Crystal	Space group	System	Method	Remark	Result
single oxygen vacancy with 2 extra H near the amorphous SiO<sub>2</sub>/amorphous InGaZnO<sub>4</sub> heterointerface (model 2)	-	distance from interface 1 into the amorphous InGaZnO<sub>4</sub>: 3.2 Å	HISS	one site in one model; a nearby site is lower; a lower state of another sort isn't counted; a lower structure may be missing; the passivant doesn't stay bonded at the defect; the defect moves or rebonds away from this site; an unsure charge correction; its depth differs with its charge; not checked against measurements	passivation reaction energy at the midgap Fermi level of amorphous InGaZnO<sub>4</sub>, chemical potential set by H<sub>2</sub> molecules (negative if exothermic) -4.65 eV
Mo5Si3	I4/mcm	Mo vacancy	GGA-PBEsol	the same calculation in r2SCAN missed its lab check on diffusion in compounds	E<sub>f</sub>,eff (300 °C, stoichiometric composition) 1.16 eV
gas-phase ion-pair formation e⁻ + SiH3(OiPr) → SiH2(OiPr)⁺ + H⁻ + e⁻	-	-	r2SCAN-D4//ωB97X-D3(BJ)	not checked against measurements	thermochemical reaction threshold ΔE(0 K) 9.95 eV
Ag	Fm-3m	free-standing 0.62 nm thick (100) film, 3 atomic layers	r²SCAN	-	separation of atomic planes 1 and 2 from the top after relaxation 2.016 Å; separation of atomic planes 2 and 3 from the top after relaxation 2.016 Å
single ruthenium adatom at an A-type step, with its square microfacet, on Ir(111)	-	-	transition-state theory on RPBE with r2SCAN+rVV10's prefactor	the same calculation in r2SCAN+rVV10 missed its lab check on barriers; functionals disagree on its spin; the prefactor is assumed, and may be tenfold off	exchange-mediated step-descent rate per path, 25 °C 2200 s⁻¹; exchange-mediated step-descent rate per path, 100 °C 140000 s⁻¹; exchange-mediated step-descent rate per path, 250 °C 1.7e+07 s⁻¹; exchange-mediated step-descent rate per path, 400 °C 2.3e+08 s⁻¹
Mo(PF)F* dissociation into MoF* and PF* on Mo(110)	-	-	r2SCAN+rVV10//rev-vdW-DF2	this method puts whole depositions too far uphill	reaction energy at infinite separation of the adsorbed species 0.14 eV
a-InGaZnO<sub>4</sub> (low density, 5.53 g/cc)	-	O atom (bonded to 1 In, 1 Ga and 1 Zn at 1.82 to 2.05 Å), defect-free quenched configuration #4	LAK on r2SCAN geometries	such values missed their lab check; a learned potential made the glass	¹⁷O NMR quadrupolar coupling parameter C_Q 3.63 MHz
hydroxylated low-cristobalite SiO<sub>2</sub>(101) with 4.9 non-geminal silanols per nm²	-	etch step (*O)3Si(OH) + HF(g) → (*O)3SiF + H2O(g) (HF replacing OH, with a neighbouring group of the surface as the proton's relay), surface unit cell of 1.63 nm²	transition-state theory on ωB97M-V//r2SCAN+rVV10 with a CCSD(T) cluster correction	r2SCAN+rVV10 missed its lab check on barriers	log10 r (r in s⁻¹ per free site) from the gas phase at 1 Torr, 25 °C -21.5; log10 r (r in s⁻¹ per free site) from the gas phase at 1 Torr, 250 °C -11.7; log10 r (r in s⁻¹ per free site) from the gas phase at 1 Torr, 600 °C -6.5; log10 of the rate coefficient in s⁻¹ for crossing the activation barrier from the adsorbed state, 25 °C -20.6; log10 of the rate coefficient in s⁻¹ for crossing the activation barrier from the adsorbed state, 250 °C -6.8; log10 of the rate coefficient in s⁻¹ for crossing the activation barrier from the adsorbed state, 600 °C 0.5
H interstitial in amorphous Ga<sub>2</sub>O<sub>3</sub>	-	model 1 (180 atoms/cell), Fermi level at E<sub>C</sub>, reservoir ½H<sub>2</sub>	DD-PBE0	a learned potential made the glass; the activation energy is too high, to judge by measurements	E<sub>f</sub> + E<sub>m</sub> (lowest formation energy, long-range migration barrier), q = +1 1.83 eV
initially bare RuAl(110), after adsorbing 1.0 S per nm²	-	reaction 1/2 S2(g) → S(surface), 1.00 nm² cell	r2SCAN+rVV10	this method missed its lab check; r2SCAN+rVV10's magnetism here may be an artefact	avg. reaction energy, zero to current coverage -3.05 eV
wurtzite GaN	P63mc	F on N's site next to interstitial F, charge +1, atom: Ga with 3 N at 1.90 to 1.91 Å and 1 F at 1.93 Å, 1.9 Å from the defect	r²SCAN	-	ground-state Bader charge of Ga 1.66 e; Δq<sub>Bader</sub>(Ga) relative to the pristine bulk 0.05 e
second transition state in the aqueous cleavage of the Si-Br bond of SiH(SiH3)2-Br (a cluster model of silicon after a halogen's etch) by water	-	3 further explicit waters, in pure water, associative path; at this point: Si-Br breaks and H transfer	B3LYP-D4/C-PCM	-	Si-Br bond distance (bond to the leaving group) 2.906 Å; absolute value of the imaginary frequency 489 cm⁻¹